According to optB88-vdW//rev-vdW-DF2, RuCl4/Ru(0001) (remark: the same calculation in rev-vdW-DF2 missed its lab check) has an adsorption energy E_ads (negative = bound) of -6.04 eV and a reaction energy of formation from solid ruthenium, gaseous HCl and gaseous H2 of -4.41 eV.
At the rev-vdW-DF2//r²SCAN+rVV10 level, adsorbed HCl on fluorinated bixbyite-phase In2O3(111) with an F density of 10.1 nm⁻² (undissociated, 0.56 molecules/nm²) (remark: not checked against measurements; one of several forms of this termination; at best metastable, as a reacted form is lower in r2SCAN+rVV10) shows an adsorption energy (negative if bound) of -0.37 eV.
At the RPBE-D3//r²SCAN+rVV10 level, HfCp(NMe2)3 adsorbed on α-cristobalite SiO2(101) with 4.9 Si-CH3 per nm² (undissociated, 0.61 molecules/nm²) (remark: not checked against measurements) shows an adsorption energy (negative if bound) of -0.64 eV.
According to optB88-vdW//rev-vdW-DF2, Zr(N(CH3)2)4 adsorbed on Si-terminated ZrSi2(021) (axes c < a < b) (remark: the same calculation in rev-vdW-DF2 missed its lab check) has an adsorption energy E_ads (negative = bound) of -2.35 eV and a formation energy referenced to solid Zr and gas-phase CH4, NH3 and H2 of 3.16 eV.
At the r²SCAN+rVV10//rev-vdW-DF2 level, Al(N(CH3)2)F2 adsorbed on Al/Ir-terminated IrAl(110) (remark: the same calculation in rev-vdW-DF2 missed its lab check) shows an adsorption energy E_ads (negative = bound) of -2.90 eV and a formation energy relative to Al(s), CH4(g), NH3(g), HF(g) and H2(g) of -3.69 eV.
At the ωB97M-V//r²SCAN+rVV10 level, the CH2/Ge(100) adsorption system, bare p(2×2) substrate with buckled dimers (undissociated, 0.78 molecules/nm²) (remark: the same calculation in r2SCAN+rVV10 missed its lab check; at best metastable, as a reacted form is lower in r2SCAN+rVV10) shows an adsorption energy (negative if bound) of -4.14 eV.
At the RPBE//rev-vdW-DF2 level, cyclo[CH2CH2CH2CH2CH2] on Si-terminated C54 TiSi2(111) (remark: the same calculation in rev-vdW-DF2 missed its lab check) shows an adsorption energy E_ads (negative = bound) of 0.22 eV and a ΔE_form (ref. CH4(g) and H2(g)) of 4.33 eV.
At the r²SCAN+rVV10 level, WF6 adsorbed on bare Cu2O(111) (coverage 0.81 per nm², intact) (remark: not checked against measurements) shows an adsorption energy (negative if bound) of -1.40 eV.
According to RPA@PBEsol//r²SCAN+rVV10, HBr(ads) on freestanding ML-MoS2 (undissociated, 0.72 molecules/nm²) (remark: not checked against measurements) has an adsorption energy (negative if bound) of -0.12 eV.
At the rev-vdW-DF2//r²SCAN+rVV10 level, RuO4 on the Si(100)-(2×1):Cl surface, one Cl on every dimer atom (undissociated, 0.85 molecules/nm²) (remark: not checked against measurements; at best metastable, as a reacted form is lower in r2SCAN+rVV10; a bond of the surface opens) shows an adsorption energy (negative if bound) of -1.46 eV.
According to r²SCAN+rVV10, TiCl4 on fluorinated r-TiO2(110) with terminal and bridging F densities of 5.2 and 5.2 nm⁻² (undissociated, 0.87 molecules/nm²) (remark: not checked against measurements; depends on the slab's thickness; the surface is metastable, as it has a lower form) has an adsorption energy (negative if bound) of -0.38 eV.
According to ωB97M-V//r²SCAN+rVV10, SiMe3Cl adsorbed on amorphous InGaZnO4 with 6.9 OH per nm² (undissociated, 0.86 molecules/nm²) (remark: not checked against measurements; partly dissociated, with a bond stretched by over 18%; one small patch, and a learned potential made the glass; the surface is metastable, as it has a lower form; at best metastable, as a reacted form is lower in r2SCAN+rVV10) has an adsorption energy (negative if bound) of -0.83 eV.
At the r²SCAN+rVV10 level, SiMe3(OMe) adsorbed on Si0.5Ge0.5(100)-(2×1), with one H on each dimer atom (undissociated, 0.82 molecules/nm²) (remark: not checked against measurements; one random arrangement of the alloy) shows an adsorption energy (negative if bound) of -0.38 eV.
At the rev-vdW-DF2 level, CO2 adsorbed on the Al/Rh termination of RhAl(110) (remark: this method missed its lab check) shows an adsorption energy E_ads (negative = bound) of -0.48 eV and a ΔE_form with H2O, CH4 and H2 gases as the energy reference of 1.50 eV.
According to rev-vdW-DF2, adsorbed SiI3CH3 on Si-terminated tetragonal MoSi2(112) (remark: this method missed its lab check) has an adsorption energy E_ads (negative = bound) of -0.78 eV and a formation energy w.r.t. CH4(g) + SiH4(g) + HI(g) + H2(g) of -2.74 eV.
At the RPA@PBEsol//r²SCAN+rVV10 level, BCl3/hydroxylated m-HfO2(-111), OH density 2.3 nm⁻² terminal and 2.3 nm⁻² bridging (undissociated, 0.76 molecules/nm²) (remark: not checked against measurements; a bond of the surface opens) shows an adsorption energy (negative if bound) of -2.16 eV.
At the rev-vdW-DF2 level, BMe3 adsorbed on bare CoSi2(111), ending in a Si-Co-Si trilayer (undissociated, 0.91 molecules/nm²) (remark: not checked against measurements) shows an adsorption energy (negative if bound) of -0.37 eV.
At the rev-vdW-DF2 level, surface-bound AlH2(acac) on Mo(110) (acac: acetylacetonate) (remark: this method missed its lab check; some starts fell apart, so it may be short-lived) shows an adsorption energy E_ads (negative = bound) of -3.52 eV and a formation energy referenced to solid Al and gas-phase CH4, H2O and H2 of 0.71 eV.
At the RPBE-D3//r²SCAN+rVV10 level, XeF2 on AlN(0001) terminated by a 3:1 mix of NH2 and NH3 on the top Al atoms (undissociated, 1.00 molecules/nm²) (remark: not checked against measurements; the slab has an unscreened polarization field; at best metastable, as a reacted form is lower in r2SCAN+rVV10) shows an adsorption energy (negative if bound) of -0.29 eV.
According to RPA@PBEsol//r²SCAN+rVV10, H2S adsorbed on amorphous Al2O3 with 7.2 OH per nm² (coverage 0.90 per nm², intact) (remark: not checked against measurements; one small patch, and a learned potential made the glass; the surface is metastable, as it has a lower form) has an adsorption energy (negative if bound) of -0.41 eV.
According to optB88-vdW//rev-vdW-DF2, CO on Si-terminated Mo3Si(110) (remark: the same calculation in rev-vdW-DF2 missed its lab check) has an adsorption energy E_ads (negative = bound) of -1.66 eV and a ΔE_form with CH4, H2O and H2 gases as the energy reference of 0.98 eV.
At the rev-vdW-DF2//r²SCAN+rVV10 level, Si(nPr)(OMe)3 adsorbed on bare α-MoO3(010) (undissociated, 0.77 molecules/nm²) (remark: not checked against measurements; at best metastable, as a reacted form is lower in r2SCAN+rVV10) shows an adsorption energy (negative if bound) of -0.43 eV.
According to r²SCAN+rVV10//rev-vdW-DF2, Ir(MeCp)(chd) adsorbed on Ir(111) precovered with 5.0 O per nm² (1.61 nm² cell, chd: 1,3-cyclohexadiene) (remark: the same calculation in rev-vdW-DF2 missed its lab check on clean surfaces) has an adsorption energy E_ads (negative = bound) of -1.73 eV and a change in adsorbate binding energy from the clean surface (positive = weakened, negative = strengthened) of -0.16 eV.
At the r²SCAN+rVV10//rev-vdW-DF2 level, O3 adsorbed on Rh(111) precovered with 9.9 O per nm² (1.01 nm² cell) (remark: the same calculation in rev-vdW-DF2 missed its lab check on clean surfaces; the layer rearranges into a higher form than its reference, and a lower one may exist; it may split as it lands; the search may have missed a lower arrangement of the layer; the slab's lower magnetic state isn't used) shows an adsorption energy E_ads (negative = bound) of -1.51 eV.